{"compound": "La3YSc4Sb4", "space_group": "I4mm", "system": "+1.8% shear strain between [001] and [100]", "method": "PET-MAD-S 1.6 (machine-learned potential)", "lowest zone-center optical phonon frequency (negative if imaginary) [cm-1]": 69.63}